transition-state theory on rev-vdW-DF2//r2SCAN+rVV10 gives aniline adsorbed on methylated amorphous SiO2 with 2.8 × 10¹⁴ Si-CH3/cm² and 1.4 × 10¹⁴ OH/cm² (SiOCH model) (1.45 nm² of surface per supercell) (remark: not checked against measurements; one patch of a glass that a learned potential made; the slab may have a lower form) an Arrhenius parameter Ea of molecular desorption at 250 °C of 0.80 eV, a log10 of the first-order rate constant for molecular desorption in s⁻¹ at 150 °C of 8.1, a log10 of the first-order rate constant for molecular desorption in s⁻¹ at 250 °C of 9.9, a log10 of the first-order rate constant for molecular desorption in s⁻¹ at 350 °C of 11.1 and a log10 of the first-order rate constant for molecular desorption in s⁻¹ at 450 °C of 12.0.
transition-state theory on r2SCAN+rVV10 predicts that tetraisopropoxohafnium adsorbed on a full inhibitor layer of acetic acid (bound by AcOH → C2H3O2* + ½ H2; 7.4 per nm²) on bare W(110) surface (1.48 nm² of surface per supercell) (remark: not checked against measurements; with estimated vibrations) has an Arrhenius parameter Ea of molecular desorption at 250 °C of 0.79 eV, a log10(ν_des / s⁻¹) for desorption of the intact molecule at 250 °C of 19.9, a log10 of the first-order rate constant for molecular desorption in s⁻¹ at 150 °C of 10.4 and a log10 of the first-order rate constant for molecular desorption in s⁻¹ at 250 °C of 12.3.